Within vdW-DF-cx, monoclinic TaPtSe3Te (Cm) is found to have an enthalpy of formation of -0.43 eV atom⁻¹.
rhombohedral TiTaCN (R-3m) was studied in N12 (remark: doubtful: it includes the strain energy of another functional's geometry), where its enthalpy of formation equals -1.04 eV atom⁻¹.